Computed values

[PBE] CoNiSi2 in Pmm2, (110) surface, 4.4 Å film: average distance from each atom to its closest neighbor = 2.305 Å, film thickness (nucleus to nucleus) = 2.337 Å, separation of the closest pair of atoms = 2.264 Å
[PBEsol] hexagonal sodium bismuthide(0001) surface in P63/mmc, #194, 19.3 Å thin film: average distance from each atom to its closest neighbor = 3.156 Å, film thickness (nucleus to nucleus) = 17.45 Å, separation of the closest pair of atoms = 3.122 Å
[LDA] silver gallium oxide (AgGaO2) in P3m1, #156, (11-20) slab, 9.3 Å thin film (remark: doubtful: the cells may differ in a second way, such as a distortion that only some of them made, so their differences needn't come from the stated change): average distance from each atom to its closest neighbor = 1.946 Å, film thickness (nucleus to nucleus) = 8.479 Å, separation of the closest pair of atoms = 1.783 Å
[PBEsol] lithium indium oxide (LiInO2) in R-3m, #166, (11-20) slab, 9.5 Å thin film: average distance from each atom to its closest neighbor = 2.049 Å, film thickness (nucleus to nucleus) = 7.809 Å, separation of the closest pair of atoms = 1.895 Å
[PBE+D3(BJ)] Bi4Se3Te3 in P2/m, #10, 2D form, 1L nanosheet: average distance from each atom to its closest neighbor = 2.955 Å, out-of-plane distance between the outermost atoms = 7.434 Å, a = 4.232 Å, b-axis length = 7.330 Å
[PBE] Al3N2P(100) surface in Imm2, #44, 8.4 Å thin film: average distance from each atom to its closest neighbor = 1.944 Å, film thickness (nucleus to nucleus) = 7.784 Å, separation of the closest pair of atoms = 1.809 Å
[PBEsol] GaAl3O6(11-20) surface in R-3, #148, 9.7 Å thin film: average distance from each atom to its closest neighbor = 1.822 Å, film thickness (nucleus to nucleus) = 9.128 Å, separation of the closest pair of atoms = 1.698 Å
[PBEsol] B33 HfNi(010) surface in Cmcm, #63, 14.6 Å thin film: average distance from each atom to its closest neighbor = 2.601 Å, film thickness (nucleus to nucleus) = 12.29 Å, separation of the closest pair of atoms = 2.573 Å
[rev-vdW-DF2] LiSbO2 in P4mm, #99, 2D form, 1L nanosheet: average distance from each atom to its closest neighbor = 1.990 Å, out-of-plane distance between the outermost atoms = 1.492 Å, a = 3.747 Å
[PBE] In2AlAs3 in Cc, (010) surface, 19.2 Å film: average distance from each atom to its closest neighbor = 2.539 Å, film thickness (nucleus to nucleus) = 17.73 Å, separation of the closest pair of atoms = 2.443 Å
[PBEsol] ZnTlGaO4(11-20) surface in R3m, #160, 8.5 Å thin film: average distance from each atom to its closest neighbor = 1.961 Å, film thickness (nucleus to nucleus) = 7.147 Å, separation of the closest pair of atoms = 1.844 Å
[PBEsol] InGaTe5(100) surface in I-4, #82, 4.0 Å thin film: average distance from each atom to its closest neighbor = 2.709 Å, film thickness (nucleus to nucleus) = 2.672 Å, separation of the closest pair of atoms = 2.617 Å
[r2SCAN] TaWTe2S2, 2D form: average distance from each atom to its closest neighbor = 2.528 Å, out-of-plane distance between the outermost atoms = 3.933 Å, a = 3.422 Å, b-axis length = 5.918 Å, average bond length from S to its 3 closest atoms = 2.420 Å, average bond length from Te to its 3 closest atoms = 2.787 Å
[PBEsol] Al2Si2O7, (001)-oriented slab, ca. 9 Å thick, in the ordered crystal's own setting, outermost Al sites occupied by In: average distance from each atom to its closest neighbor = 1.670 Å, out-of-plane distance between the outermost atoms = 7.558 Å, distance from a substituted site to the nearest host atom in the film = 1.937 Å
[PBE] wurtzite zinc(II) selenide(10-10) surface in P63mc, #186, 3.5 Å thin film: average distance from each atom to its closest neighbor = 2.402 Å, film thickness (nucleus to nucleus) = 1.684 Å, separation of the closest pair of atoms = 2.402 Å
[PBEsol] Ta2NbSi6, (001)-oriented slab, ~13 Å thick ({0001} of the parent hexagonal lattice), outermost Ta replaced by Hf: average distance from each atom to its closest neighbor = 2.584 Å, out-of-plane distance between the outermost atoms = 11.21 Å, distance from a substituted site to the nearest host atom in the film = 2.675 Å